When hexagonal boron nitride with substitutional carbon at B(1,1), N(0,0) and N(1,0) and substitutional oxygen at N(0,-1) under a strain of (+3%, +3%) is calculated with ΔSCF with r2SCAN, the ground-state-to-triplet energy gap is 2.56 eV.